First-principles data

formula; space group; system; method; average volume per atom [Å^3/atom]
Sr₄Ag₃AuP₂Sb₂; Imm2; -; HSE12s; 26.1
BaPtZn; P6₃/mmc; +2% strain applied along the [112̄0] axis; r2SCAN+D3(BJ); 25.6
Sc₄SbTe₄; C2/m; -; HSE03; 27.7
K₃HCl₂; P3̄m1; -0.75% strain applied along the [112̄0] axis; DFT (LDA); 25.5